{"formula": "PbAl2Co2Si", "sg": "No. 74", "xc": "PBEsol+SOC", "magnetic moment per atom [μB per atom]": 0.2}
{"formula": "MnBaPF", "sg": "No. 129", "xc": "WC", "magnetic moment per atom [μB per atom]": 0.4}
{"formula": "MnZrF6", "sg": "R-3", "xc": "HSE06", "magnetic moment per atom [μB per atom]": 0.6}
{"formula": "Co2Zn3Y", "sg": "No. 65", "xc": "r²SCAN", "magnetic moment per atom [μB per atom]": 0.4}
{"formula": "Cu5Co", "sg": "No. 10", "xc": "HSE06", "magnetic moment per atom [μB per atom]": 0.3}
{"formula": "NbCo4Ag", "sg": "F-43m", "xc": "HSE06", "magnetic moment per atom [μB per atom]": 1.0}
{"formula": "CrNa3H6", "sg": "No. 148", "xc": "LDA", "magnetic moment per atom [μB per atom]": 0.3}
{"formula": "NiFeRe", "sg": "No. 156", "xc": "r²SCAN", "remark": "not the ground state", "magnetic moment per atom [μB per atom]": 1.2}
{"formula": "Fe2SrBaO6", "sg": "No. 225", "xc": "rSCAN", "magnetic moment per atom [μB per atom]": 0.8}
{"formula": "FrIrF6", "sg": "R-3", "xc": "GGA-PBEsol", "magnetic moment per atom [μB per atom]": 0.2}
{"formula": "Mn3Mg2O8", "sg": "No. 186", "xc": "PBEsol+SOC", "magnetic moment per atom [μB per atom]": 0.7}
{"formula": "FeNaO6I", "sg": "No. 149", "xc": "SCAN", "magnetic moment per atom [μB per atom]": 0.2}
{"formula": "Mn2Ge", "sg": "P63/mmc", "case": "+1% biaxial strain in the (0001) plane, other dimensions held", "xc": "OFR2", "magnetic moment per atom [μB per atom]": 1.5}
{"formula": "Ni2Pt7", "sg": "No. 162", "case": "2.5 GPa", "xc": "HSEsol", "magnetic moment per atom [μB per atom]": 0.5}
{"formula": "RuAg2Br6", "sg": "No. 148", "xc": "r²SCAN+rVV10", "magnetic moment per atom [μB per atom]": 0.2}
{"formula": "AgCo2Y", "sg": "No. 123", "xc": "HSE06", "magnetic moment per atom [μB per atom]": 0.5}
{"formula": "Ir5Mn", "sg": "No. 65", "xc": "GGA-PBEsol", "magnetic moment per atom [μB per atom]": 0.3}
{"formula": "V2STe3", "sg": "No. 164", "xc": "LDA", "magnetic moment per atom [μB per atom]": 0.2}
{"formula": "AuAgNi8", "sg": "No. 10", "xc": "GGA-PBEsol", "magnetic moment per atom [μB per atom]": 0.5}
{"formula": "AlFeCo2", "sg": "No. 225", "case": "-3% biaxial strain parallel to (001), zero out-of-plane strain", "xc": "PBEsol+SOC", "magnetic moment per atom [μB per atom]": 1.2, "measured": "unstrained AlFeCo2 (Fm-3m): saturation moment per atom = 1.32 μB (low temperature compared to Tc, SQUID magnetometry)"}
{"formula": "PtCo2Ni", "sg": "No. 123", "xc": "optB88-vdW", "magnetic moment per atom [μB per atom]": 1.1}
{"formula": "V3NbY4Si4", "sg": "No. 121", "xc": "r²SCAN", "remark": "doubtful: two programs disagree under PBEsol", "magnetic moment per atom [μB per atom]": 0.3}
{"formula": "MgVO3", "sg": "Cmcm", "case": "-3% uniaxial strain along [001]", "xc": "rSCAN", "magnetic moment per atom [μB per atom]": 0.2}
{"formula": "NiCoLaAs2", "sg": "No. 119", "xc": "LDA", "magnetic moment per atom [μB per atom]": 0.1}